Q: What does ωB97M-V//ωB97X-D3(BJ) give for gaseous WCl4(OH2) (name: aquatetrachlorotungsten) (remark: not checked against measurements)?
A: The EA_adiab is 2.28 eV.

Q: What does transition-state theory on rev-vdW-DF2//r2SCAN+rVV10 give for the reaction O-H* + HfCl4 → O-HfCl3* + HCl on alpha-cristobalite SiO2(101) with 4.9 surface hydroxyls per nm² present as single silanols (1.63 nm² surface unit cell, gas-phase pressure of 10 Pa) (remark: this method missed its lab check on sticking probabilities; a higher saddle may lie on the way)?
A: The log10 of the site-normalized net reaction rate in s⁻¹ at 150 °C, with competing channels neglected is 4.2, the log10 of the site-normalized net reaction rate in s⁻¹ at 250 °C, with competing channels neglected is 4.1, the log10 of the site-normalized net reaction rate in s⁻¹ at 350 °C, with competing channels neglected is 3.8 and the log10 of the site-normalized net reaction rate in s⁻¹ at 450 °C, with competing channels neglected is 3.4.